Calculated properties

Task: estimate the TASK result for interstitial O near the interface of amorphous ZrO2 on amorphous Al2O3 (5.1 Å into the amorphous Al2O3 from interface 2, bonded to 2 O at charge +2, bonded to 3 Al at charge -2) (remark: one site in one model; the defect moves or rebonds away from this site; not converged with the cell's size; the same calculation in HSE06 missed its lab check).
Answer: E$_{t}$ − E$_{v}$ (0/-2), a-ZrO$_{2}$ 1.17 eV